First-principles data

According to r2SCAN+rVV10, C12H10O2S2 in P21/c has a calculated E<sub>g</sub> (direct) of 1.89 eV. At the HSE06 hybrid DFT level, Rb5LiNiSi2O8 in C2/c shows a calculated E<sub>g</sub> (direct) of 4.52 eV and a calculated band gap including spin-orbit coupling of 4.50 eV. At the HSE06 hybrid DFT level, K<sub>2</sub>HgSnPo<sub>4</sub> in No. 121 shows a calculated E<sub>g</sub> (direct) of 0.79 eV and a calculated band gap including spin-orbit coupling of 0.00 eV. According to HSE06 hybrid DFT, Ba<sub>3</sub>GdLuS<sub>6</sub> in No. 167 has a calculated E<sub>g</sub> (direct) of 3.09 eV. At the HSE06 hybrid DFT level, KRhH2Cl8 in P-1 shows a calculated E<sub>g</sub> (direct) of 0.76 eV. According to HSE06 hybrid DFT, Ba<sub>2</sub>AgPuO<sub>6</sub> in No. 12 has a calculated E<sub>g</sub> (direct) of 2.30 eV. At the HSE06 hybrid DFT level, BiSbS<sub>3</sub> in No. 62 shows a calculated E<sub>g</sub> (direct) of 1.79 eV, a calculated band gap including spin-orbit coupling of 1.37 eV and a calculated smallest direct gap including spin–orbit coupling (SOC) of 1.41 eV. According to HSE06 hybrid DFT, antifluorite dicalcium stannide has a calculated E<sub>g</sub> (direct) of 1.21 eV, a calculated band gap including spin-orbit coupling of 0.93 eV and a calculated smallest direct gap including spin–orbit coupling (SOC) of 1.11 eV. When Ca2Sn (PbCl2 type, Pnma) is measured, the band gap is 0.9 eV. When Ca2Sn (Pnma) is measured, the band gap is 0.9 eV (298 K). According to HSE06 hybrid DFT, strontium tellurate in No. 13 has a calculated E<sub>g</sub> (direct) of 3.74 eV, a calculated band gap including spin-orbit coupling of 3.74 eV and a calculated smallest direct gap including spin–orbit coupling (SOC) of 3.74 eV. According to r2SCAN+rVV10, K<sub>3</sub>HPo in No. 221 has a calculated E<sub>g</sub> (direct) of 3.13 eV and a calculated band gap including spin-orbit coupling of 2.54 eV. At the HSE06 hybrid DFT level, CaNiRhO<sub>4</sub> in No. 15 shows a calculated E<sub>g</sub> (direct) of 1.13 eV. At the HSE06 hybrid DFT level, Na2UBr6 in P-3m1 shows a calculated E<sub>g</sub> (direct) of 2.95 eV. According to r2SCAN+rVV10, CsTl<sub>2</sub>PbBr<sub>5</sub> in No. 71 has a calculated E<sub>g</sub> (direct) of 2.73 eV and a calculated band gap including spin-orbit coupling of 2.03 eV. According to HSE06 hybrid DFT, PrPmO2S in P3m1 (remark: 4f levels left out) has a calculated E<sub>g</sub> (direct) of 4.49 eV. At the HSE06 hybrid DFT level, Cs2KErF6 in I4/m (remark: 4f levels left out) shows a calculated E<sub>g</sub> (direct) of 8.84 eV. At the HSE06 hybrid DFT level, SrLuIO<sub>6</sub> in No. 163 shows a calculated E<sub>g</sub> (direct) of 4.63 eV, a calculated band gap including spin-orbit coupling of 4.45 eV and a calculated smallest direct gap including spin–orbit coupling (SOC) of 4.61 eV. According to HSE06 hybrid DFT, CeAc<sub>2</sub>NiO<sub>6</sub> in No. 12 has a calculated E<sub>g</sub> (direct) of 3.50 eV and a calculated band gap including spin-orbit coupling of 3.43 eV. According to HSE06 hybrid DFT, Ca2ScGaSe5 in Cmc21 has a calculated E<sub>g</sub> (direct) of 2.35 eV and a calculated band gap including spin-orbit coupling of 2.15 eV. At the HSE06 hybrid DFT level, C4H6O6Zn in P21/c shows a calculated E<sub>g</sub> (direct) of 4.13 eV and a calculated band gap including spin-orbit coupling of 4.13 eV. At the HSE06 hybrid DFT level, NiCl<sub>2</sub>·2H<sub>2</sub>O in No. 12 shows a calculated E<sub>g</sub> (direct) of 4.69 eV. At the HSE06 hybrid DFT level, scandium chloride in No. 148 shows a calculated E<sub>g</sub> (direct) of 5.37 eV and a calculated band gap including spin-orbit coupling of 5.14 eV. According to HSE06 hybrid DFT, AgHfF<sub>5</sub> in No. 71 has a calculated E<sub>g</sub> (direct) of 5.25 eV, a calculated band gap including spin-orbit coupling of 4.77 eV and a calculated smallest direct gap including spin–orbit coupling (SOC) of 5.13 eV. At the r2SCAN meta-GGA level, PbGeO3 in Pm-3m shows a calculated E<sub>g</sub> (direct) of 1.92 eV and a calculated band gap including spin-orbit coupling of 0.13 eV. Experimentally, PbGeO3 (phase not stated) has an optical gap of 3.94 eV (powder, nanostructure, flower-like microstructures of nanorods 100-300 nm wide, optical absorption edge). According to HSE06 hybrid DFT, Cs2UCl5F in Cm has a calculated E<sub>g</sub> (direct) of 3.44 eV.